triclinic Cs$_2$SnO$_2$ [P$\bar{1}$, no. 2]
functional: r²SCAN+rVV10
net magnetic moment μ: 0.00 μB per atom

trigonal neodymium dioxymonocyanamide [P$\bar{3}$m1, no. 164]
functional: DFT-r2SCAN
remark: 4f moments left out
net magnetic moment μ: 0.00 μB per atom

rhombohedral Ba$_2$SrPd$_2$ [R$\bar{3}$m, no. 166]
functional: DFT-r2SCAN
net magnetic moment μ: 0.00 μB per atom

K(PF6)Kr [F-43m]
functional: DFT-r2SCAN
net magnetic moment μ: 0.00 μB per atom

RbSiF5 [Pnma]
functional: DFT-r2SCAN
net magnetic moment μ: 0.00 μB per atom

orthorhombic ZnBeS$_2$ [Pmc2$_1$, no. 26]
functional: DFT-r2SCAN
net magnetic moment μ: 0.00 μB per atom

TlCdF3 [Pm-3m]
functional: DFT-r2SCAN
net magnetic moment μ: 0.00 μB per atom

rhombohedral lanthanum zinc titanate [R$\bar{3}$, no. 148]
functional: DFT-r2SCAN
net magnetic moment μ: 0.00 μB per atom

Pb4ZnF10 [Fmm2]
functional: DFT-r2SCAN
net magnetic moment μ: 0.00 μB per atom

orthorhombic SrMgHfO$_4$ [Pmc2$_1$, no. 26]
functional: DFT-r2SCAN
net magnetic moment μ: 0.00 μB per atom

cubic Zn$_2$Sb$_2$O$_7$ [Fd$\bar{3}$m, no. 227]
functional: DFT-r2SCAN
net magnetic moment μ: 0.00 μB per atom

monoclinic RaCu$_2$S$_2$ [C2/m, no. 12]
functional: DFT-r2SCAN
net magnetic moment μ: 0.00 μB per atom

tetragonal beryllium silicon nitride [P4$_1$2$_1$2, no. 92]
functional: DFT-r2SCAN
net magnetic moment μ: 0.00 μB per atom

trigonal LaCeSiI [P3m1, no. 156]
functional: DFT-r2SCAN
remark: the magnetic order is undecided
net magnetic moment μ: 0.00 μB per atom

tetragonal K$_4$NaAlS$_4$ [I$\bar{4}$, no. 82]
functional: DFT-PBE
net magnetic moment μ: 0.00 μB per atom

rock-salt YSe [Fm-3m]
functional: DFT-r2SCAN
net magnetic moment μ: 0.00 μB per atom

LuNiGa2 [Cmcm]
functional: DFT-r2SCAN
net magnetic moment μ: 0.00 μB per atom

tetragonal Ce$_3$Ni$_2$B$_2$N$_3$ [I4/mmm, no. 139]
functional: r²SCAN+rVV10
net magnetic moment μ: 0.19 μB per atom

trigonal Y$_2$Ni$_2$I [P$\bar{3}$m1, no. 164]
functional: r²SCAN+rVV10
net magnetic moment μ: 0.00 μB per atom

NbSeS2 [P21/m]
functional: optB86b-vdW
net magnetic moment μ: 0.00 μB per atom

cubic Ba$_2$PbMnO$_6$ [Fm$\bar{3}$m, no. 225]
functional: r²SCAN+U
remark: the magnetic order is undecided
net magnetic moment μ: 0.00 μB per atom

monoclinic calcium gallate [P2/c, no. 13]
functional: DFT-r2SCAN
net magnetic moment μ: 0.00 μB per atom

monoclinic YCo$_3$ [C2/m, no. 12]
functional: DFT-r2SCAN
net magnetic moment μ: 1.04 μB per atom
experiment: YCo3 (phase not stated): saturation moment per atom = 0.38 μB (4.2 K, crystalline compound)

rhombohedral BiCu$_3$S$_3$ [R3m, no. 160]
functional: DFT-r2SCAN
net magnetic moment μ: 0.00 μB per atom

hexagonal AuVS$_2$ [P$\bar{6}$m2, no. 187]
functional: DFT-PBE
net magnetic moment μ: 0.00 μB per atom

trigonal cesium nitrite [P3$_1$21, no. 152]
functional: DFT-r2SCAN
net magnetic moment μ: 0.00 μB per atom

BaAgScTe3 [Cmcm]
functional: r²SCAN+rVV10
net magnetic moment μ: 0.00 μB per atom

cubic Ba$_2$PbHfO$_6$ [Fm$\bar{3}$m, no. 225]
functional: DFT-r2SCAN
net magnetic moment μ: 0.00 μB per atom

hexagonal Nb$_2$MoB$_6$ [P6/mmm, no. 191]
functional: DFT-r2SCAN
remark: the magnetic order is undecided
net magnetic moment μ: 0.05 μB per atom

Sr3PO4N [P63mc]
functional: DFT-r2SCAN
net magnetic moment μ: 0.00 μB per atom

orthorhombic boron nitride [Fmm2, no. 42]
functional: r²SCAN+D4
net magnetic moment μ: 0.00 μB per atom

hexagonal CsScTe$_2$ [P6$_3$/mmc, no. 194]
functional: r²SCAN+rVV10
net magnetic moment μ: 0.00 μB per atom